Computed values

[DFT-r2SCAN] V_O + F near the interface of a-Al2O3 on a-SiO2, 0.6 Å into the amorphous Al2O3 from interface 1 (remark: one site in one model; a lower structure may be missing; includes a wider rearrangement of the stack; an unsure charge correction; not checked against measurements): energy to release F to an interstitial site 4.7 Å into amorphous SiO2, Fermi level at the VBM of amorphous Al2O3 = 3.34 eV